r²SCAN+U, quasi-harmonic to first order predicts that monoclinic F₅Li₂V in C2/c, no. 15 has a mean linear thermal expansion at 300 K by r2SCAN+U of 26.2 10⁻⁶/K, a mean Grüneisen parameter at 300 K by r2SCAN+U of 1.32, a thermal pressure coefficient at 300 K by r2SCAN+U of 4.23 MPa/K, a thermal expansion along a at 300 K by r2SCAN+U of 39.2 10⁻⁶/K, a thermal expansion along b at 300 K by r2SCAN+U of 17.7 10⁻⁶/K and a thermal expansion along c at 300 K by r2SCAN+U of 24.5 10⁻⁶/K.
r²SCAN+U, quasi-harmonic to first order predicts that rhombohedral F₆MnSi in R3̄, no. 148 has a mean linear thermal expansion at 300 K by r2SCAN+U of 24.6 10⁻⁶/K, a mean Grüneisen parameter at 300 K by r2SCAN+U of 0.59, a thermal pressure coefficient at 300 K by r2SCAN+U of 1.54 MPa/K, a thermal expansion along a at 300 K by r2SCAN+U of 38.5 10⁻⁶/K, a thermal expansion along b at 300 K by r2SCAN+U of 38.5 10⁻⁶/K and a thermal expansion along c at 300 K by r2SCAN+U of -3.3 10⁻⁶/K.